DFT results

Nb2BSb (space group P63/mmc), on the lattice of Nb2BAs / r²SCAN / resistivity from phonons at 300 K (in the basal plane): 49.35 μΩ cm / resistivity from phonons at 300 K (along c): 14.01 μΩ cm / electron-phonon coupling constant λ: 0.403 / electrons' mean free path at 300 K: 8.397 nm
ordered NaMg0.5Zn0.5Sb0.5As0.5 (space group Pmm2) / r²SCAN+D3(BJ) (remark: doubtful: it includes the strain energy of another functional's geometry) / energy of mixing from Na2MgZnAs2 and Na2MgZnSb2 in the P-4m2 structure: 14.50 meV/atom
CaIr2SiGe (space group I4mm) / HSE / formation energy: -0.92 eV/atom
Sc2Te (space group P63mc) / HSE / formation energy: -0.70 eV/atom
CaTl2O2 (space group R-3m) / PET-OMAD-S+D3(BJ) (machine-learned potential) (remark: without LO-TO splitting) / highest zone-center phonon: 450 cm-1
ordered Cd0.25Zn0.75Se0.25Te0.75 (space group R3m), at 2 GPa / r²SCAN / lowest optical phonon at the zone centre (negative if imaginary): 28.86 cm⁻¹ / mean electronic relative permittivity: 7.450 / long-wavelength refractive index (mean over directions): 2.729
Ga3BP4 (space group R3m) / r²SCAN / electron effective mass: 0.24 m_e
RbCaSbI6 (space group P312) / HSE / volume: 49.8 Å³/atom
V3Mo3Al2C4 (space group P-3m1) / HISS / density of states within about 0.4 eV of the Fermi level: 0.465 states/eV per atom
CuPt-ordered In0.5Al0.5P, -3% biaxial strain in the (0001) plane, other dimensions held / PET-OMat-S+D3(BJ) (machine-learned potential) / energy relative to the unstrained cell: 23.98 meV/atom / mean in-plane stress, positive in tension: -6.030 GPa
MgZnGeSe2S2 (space group C2) / GGA-PBEsol / hole mass (harmonic mean over directions): 0.398 m_e / shear modulus (Hill average): 21.45 GPa / Young's modulus (Hill average): 54.39 GPa / highest zone-centre vibration of the computed cell: 359.9 cm⁻¹ / energy of mixing from MgZnGeS4 and MgZnGeSe4 in the I-4 structure: 4.779 meV/atom / Poisson's ratio (Hill average): 0.268
Nb2Ru6B (space group Fm-3m) / SCAN+rVV10 / formation energy: -0.35 eV/atom
GeAs2 (space group Pa-3) / r²SCAN / bulk modulus: 68 GPa
ordered VW0.5Mo0.5 (space group Fm-3m) / r²SCAN / density of states within about 0.2 eV of the Fermi level: 0.773 states/eV per atom / mean Fermi velocity: 5.908 10⁵ m/s
In2PbBr6 (space group R3) / vdW-DF2 / lowest optical phonon at the zone centre (negative if imaginary): 28.39 cm⁻¹
ferroelectric orthorhombic HfO2, -1% biaxial strain in the (001) plane / r²SCAN0 / calculated smallest direct gap: 7.349 eV [measured: unstrained HfO2 (phase not stated): smallest direct gap = 5.9 eV]